cubic gold (100) covered by tetragonal CoPt (001) by r2SCAN+rVV10 -> work of interfacial separation 3.54 J m⁻², shortest film–substrate distance 2.55 Å, ΔΦ (CoPt relative to Au) -0.59 eV
amorphous-SiO2/mostly crystalline HfO2 interface with an oxide layer of Ga and Ta in a 50:50 ratio by r2SCAN with HSE06's opening (remark: a learned potential made the glass) -> theoretical slab Eg 4.898 eV
cubic FeCo (110) covered by cubic HfRu (110) by r2SCAN+rVV10 -> work of interfacial separation 4.47 J m⁻², shortest film–substrate distance 2.55 Å, ΔΦ (HfRu relative to FeCo) -0.58 eV
magnesium oxide (110)/iridium (111) interface by r2SCAN+rVV10 (remark: this method failed a lab check: a work of adhesion's change between two substrates) -> work of separation (WoS) 2.16 J m⁻², metal–substrate work of adhesion Wa (not exceeding 2σ_metal) 2.16 J m⁻², Young's contact angle 105 deg
LaCu2 deposited on 6H-SiC (0001) by r2SCAN with HSE06 band edges (remark: this method failed its lab check) -> Schottky barrier to the conduction band 1.11 eV, Schottky barrier to the valence band 1.80 eV
chromium diphosphide deposited on aluminum arsenide (110) by r²SCAN -> specific interface energy γi 1.22 J m⁻²
bilayer MgAsSe3 by r2SCAN+rVV10 (remark: this method failed a lab check: work of separation) -> interlayer separation energy 0.247 J m⁻²
amorphous Y0.6Ga0.4O1.5/1L-MoTe2 stack by dielectric-dependent PBE0 (remark: a learned potential made the glass; this method failed its lab check) -> theoretical band-gap energy of the gate insulator 5.482 eV
orthorhombic lead(II) oxide (100) covered by rhombohedral sodium azide (01-12) by r2SCAN+rVV10 -> work of interfacial separation 0.26 J m⁻², shortest film–substrate distance 3.34 Å, interfacial dipole energy -0.37 eV
tetragonal iridium oxide (110) contact on tetragonal lanthanum oxyfluoride (001) by r2SCAN+rVV10 with HSE06 band edges (remark: this method failed a lab check: a barrier's change between two metals on one substrate) -> Schottky barrier to the conduction band 4.27 eV, Schottky barrier to the valence band 2.12 eV
Ga(010) on ZrO2(100) (polar orthorhombic hafnia structure) by r2SCAN+rVV10 with HSE06 band edges -> Schottky barrier to the conduction band 1.16 eV
orthorhombic GaO2H (100) covered by tetragonal iron platinum (100) by r2SCAN+rVV10 (remark: this method failed a lab check: work of separation) -> work of interfacial separation 0.85 J m⁻²
Pb(111) on TaN-ended Ta2N(11−21) (ε-Fe2N structure) by r2SCAN+rVV10 -> work of separation (WoS) 1.88 J m⁻², metal–substrate work of adhesion Wa (not exceeding 2σ_metal) 0.93 J m⁻², Young's contact angle 0 deg, equilibrium interfacial distance d0 2.40 Å
1L-ZrS3/hafnium nitride (100) interface by r2SCAN+rVV10 with HSE06 band edges (remark: the sheet didn't stay whole; this method failed a lab check: a barrier's change between two contacts, against spectra) -> Schottky barrier to the conduction band 0.074 eV, Schottky barrier to the valence band 1.95 eV
HfGa2 deposited on beryllium telluride (110) by r2SCAN with HSE06 band edges (remark: this method failed its lab check) -> Schottky barrier to the conduction band 1.78 eV, Schottky barrier to the valence band 0.63 eV
cubic magnesium sulfide (100) covered by trigonal strontium metaantimonate (10-12) by r2SCAN+rVV10 -> work of interfacial separation 0.99 J m⁻², shortest film–substrate distance 1.99 Å, interfacial dipole energy 0.33 eV